DFT results

Within DFT (LDA), (Zn, Ta)-codoped AlN in the rocksalt structure (33.3% and 16.7% of cation sites, respectively) (fully relaxed, single Al24Zn16Ta8N48 SQS) (remark: the same calculation in r2SCAN+rVV10 missed its lab check) is found to have an energy relative to the wurtzite phase of 207.4 meV per formula unit. Within DFT (r2SCAN), zinc-blende-type Zn0.67Mg0.33O alloyed with Ge, with cation-site fractions of 2.08% Ge and 2.08% compensating vacancies (fully relaxed, single Zn30Mg16GeO48 SQS) (remark: not checked against measurements) is found to have an energy relative to the wurtzite phase of 31.9 meV per formula unit. Within HSE06 on r2SCAN+rVV10 geometries, Yb-substituted AlN in the rocksalt structure (Yb cation-site fraction 25%) (fully relaxed, single Al36Yb12N48 SQS) (remark: the same calculation in r2SCAN+rVV10 missed its lab check) is found to have an energy relative to the wurtzite phase of 320.9 meV per formula unit. Within r2SCAN+rVV10, zinc blende AlN doped with 8.33% La on the cation sites (fully relaxed, single Al44La4N48 SQS) (remark: not checked against measurements) is found to have an energy relative to the wurtzite phase of 95.0 meV per formula unit. Within DFT (LDA), rock salt AlN with Be on 4.17% of the cation sites and Hf on 4.17% of the cation sites (stress-free, one quasi-random Al44Be2Hf2N48 cell) (remark: the same calculation in r2SCAN+rVV10 missed its lab check) is found to have an energy relative to the wurtzite phase of 195.4 meV per formula unit. zinc blende AlN doped with 16.7% Sc on the cation sites (fully relaxed, single Al40Sc8N48 SQS) was studied in r2SCAN+rVV10 (remark: not checked against measurements), where its energy relative to the wurtzite phase equals 76.1 meV per formula unit. Within DFT (PBEsol), Ca/Hf co-doped zinc-blende GaN (25% Ca and 25% Hf, as fractions of cation sites) (fully relaxed, single Ga24Ca12Hf12N48 SQS) (remark: not checked against measurements) is found to have an energy relative to the wurtzite phase of 98.3 meV per formula unit. Within r2SCAN+rVV10, layered hexagonal GaN doped with 25 cat% In, held flat (fully relaxed, single Ga36In12N48 SQS) (remark: not checked against measurements) is found to have an energy relative to the wurtzite phase of 439.1 meV per formula unit. Within r2SCAN+rVV10, Er-substituted GaN in the rocksalt structure (Er cation-site fraction 16.7%) (fully relaxed, single Ga40Er8N48 SQS) (remark: this method missed its lab check) is found to have an energy relative to the wurtzite phase of 636.0 meV per formula unit. layered hexagonal Ga0.75Sc0.25N doped with 12.5 cat% B, held flat (fully relaxed, single Ga30Sc12B6N48 SQS) was studied in DFT (PBEsol) (remark: not checked against measurements), where its energy relative to the wurtzite phase equals 223.0 meV per formula unit. Within HSE06 on r2SCAN+rVV10 geometries, layered hexagonal (held flat) GaN with Yb on 16.7% of the cation sites (stress-free, one quasi-random Ga40Yb8N48 cell) (remark: not checked against measurements) is found to have an energy relative to the wurtzite phase of 358.6 meV per formula unit. layered hexagonal AlN doped with 8.33 cat% Cr, held flat (fully relaxed, single Al44Cr4N48 SQS) was studied in DFT (PBEsol) (remark: not checked against measurements), where its energy relative to the wurtzite phase equals 121.3 meV per formula unit. Within HSE06 on r2SCAN+rVV10 geometries, Ca/Ti co-doped zinc-blende GaN (4.17% Ca and 4.17% Ti, as fractions of cation sites) (fully relaxed, single Ga44Ca2Ti2N48 SQS) (remark: not checked against measurements) is found to have an energy relative to the wurtzite phase of 36.5 meV per formula unit. Within DFT (PBEsol), Be-doped rocksalt Al0.67Sc0.33N with 12.5% cation substitution and charge-compensating vacancies on 4.17% of the nitrogen sites (fully relaxed, single Al26Sc16Be6N46 SQS) (remark: the same calculation in r2SCAN+rVV10 missed its lab check) is found to have an energy relative to the wurtzite phase of 21.1 meV per formula unit. Within r2SCAN+rVV10, layered hexagonal Al0.67Sc0.33N doped with 16.7 cat% Ga, held flat (fully relaxed, single Al24Sc16Ga8N48 SQS) (remark: not checked against measurements) is found to have an energy relative to the wurtzite phase of 120.1 meV per formula unit. zinc-blende-type Zn0.67Mg0.33O alloyed with Y, with cation-site fractions of 8.33% Y and 4.17% compensating vacancies (fully relaxed, single Zn26Mg16Y4O48 SQS) was studied in r2SCAN+rVV10 (remark: not checked against measurements), where its energy relative to the wurtzite phase equals 29.4 meV per formula unit. layered hexagonal Ga0.75Sc0.25N doped with 8.33 cat% Gd, held flat (fully relaxed, single Ga32Sc12Gd4N48 SQS) was studied in r2SCAN+rVV10 (remark: not checked against measurements), where its energy relative to the wurtzite phase equals 229.7 meV per formula unit. Within DFT (r2SCAN), h-BN-like GaN constrained to flat layers with 33.3% cation-site Sc forming continuous columns along [0001] (fully relaxed Ga32Sc16N48 supercell) (remark: not checked against measurements) is found to have an energy relative to the wurtzite phase of 223.7 meV per formula unit. (Zn, Zr) co-doped layered hexagonal GaN with 12.5% Zn and 12.5% Zr on the cation sites, layers held flat (fully relaxed, single Ga36Zn6Zr6N48 SQS) was studied in HSE06 on r2SCAN+rVV10 geometries (remark: not checked against measurements), where its energy relative to the wurtzite phase equals 309.9 meV per formula unit. Within r2SCAN+rVV10, Zn/Zr co-doped zinc-blende AlN (8.33% Zn and 8.33% Zr, as fractions of cation sites) (fully relaxed, single Al40Zn4Zr4N48 SQS) (remark: not checked against measurements) is found to have an energy relative to the wurtzite phase of 39.4 meV per formula unit. zinc blende Al0.83Sc0.17N with Gd on 4.17% of the cation sites (stress-free, one quasi-random Al38Sc8Gd2N48 cell) was studied in r2SCAN+rVV10 (remark: not checked against measurements), where its energy relative to the wurtzite phase equals 81.3 meV per formula unit. Within DFT (LDA), zinc blende Ga0.75Sc0.25N doped with 4.17% In on the cation sites (fully relaxed, single Ga34Sc12In2N48 SQS) (remark: not checked against measurements) is found to have an energy relative to the wurtzite phase of 48.5 meV per formula unit. Within DFT (r2SCAN), Zn/Nb co-doped zinc-blende GaN (33.3% Zn and 16.7% Nb, as fractions of cation sites) (fully relaxed, single Ga24Zn16Nb8N48 SQS) (remark: not checked against measurements) is found to have an energy relative to the wurtzite phase of 31.3 meV per formula unit. Within DFT (PBEsol), Y-substituted AlN in the rocksalt structure (Y cation-site fraction 16.7%) (fully relaxed, single Al40Y8N48 SQS) (remark: the same calculation in r2SCAN+rVV10 missed its lab check) is found to have an energy relative to the wurtzite phase of 264.9 meV per formula unit.